rhombohedral TaZrC2 (R-3m), +2.4% uniaxial strain along [0001], other dimensions held
functional: DFT (PBEsol)
avg. NN distance r_NN: 2.269 Å
shortest Zr nearest-neighbour distance: 2.337 Å
longest Zr–X distance (X = first-shell neighbor): 2.337 Å

YAlO3 (R-3c), -2% biaxial strain in the (0001) plane
functional: DFT-LDA
calculated minimum vertical band gap: 5.203 eV